[PBEsol] Pb2AlCo2 (space group P-3m1): volume = 19 Å3/atom
[GW (G₀W₀@PBEsol)] Rb2TeBr2Cl2I2 (space group C2/m), -3% axial strain in the [010] direction: calculated E_gap = 3.3 eV
[PBEsol] Co3SmB (space group Pm-3m), fixed SmRh3B cell: mean distance to the closest neighbouring atom = 2.263 angstrom, mean Co-site bond distance (CN = 2) = 2.090 angstrom
[PBEsol] Al3Rh4W (space group I4/mmm): enthalpy of formation = -0.7 eV atom⁻¹
[MACE-MPA-0 (machine-learned potential)] Ca2RuTaO6 (space group C2/m): frequency of the lowest Γ-point optical mode (negative values denote imaginary frequencies) = 87.24 cm-1
[HSE06] Na2MnF4 (space group Fmmm): maximum site-projected spin moment = 4.607 μB
[HSE06+BSE] La2Zr2O7 (space group C2/m), +3% biaxial strain in the (001) plane, other dimensions held: n at 589 nm including e–h interaction = 1.980
[sX-LDA] ScSi2 (scandium disilicide) (space group P6/mmm): DOS within ~0.2 eV of E_F = 0.510 states/eV per atom, mean carrier speed at the Fermi energy = 7.216 10⁵ m/s